Calculated properties

ordered PbSe0.8Te0.2 [R-3m], -2% biaxial strain in the (0001) plane by HISS+SOC => volume 29 Å³/atom
indium(II) telluride [R3m], -3% biaxial strain in the (0001) plane by r2SCAN+D3(BJ) (remark: without LO-TO splitting) => top optical phonon 215 cm-1
tantalum diarsenide [P4/nmm] by PET-OMAD-S (machine-learned potential) => bulk modulus 145 GPa
ordered Mg0.5Zn0.5Y2O4 [F-43m] by optPBE-vdW => transverse speed of sound in a polycrystal 3.652 km/s, elastic Debye temperature 495.2 K
NbRuNiCu [Pmmm] by PBEsol => volume 13 Å³/atom
NiZrHfS4 [Cm], -1% biaxial strain in the (001) plane by r2SCAN => energy relative to the unstrained cell 2.186 meV/atom, mean in-plane stress, positive in tension -1.849 GPa
thallium cobalt trichloride [P63/mmc], -0.8% biaxial strain in the (10-10) plane by LDA+U => largest spin moment on one atom 2.541 μB
Al3Fe4Ge [P4/mmm] by PBEsol+SOC => density of states within about 0.2 eV of the Fermi level 0.983 states/eV per atom, largest spin moment on one atom 0.664 μB, largest orbital moment on one atom, in size 0.038 μB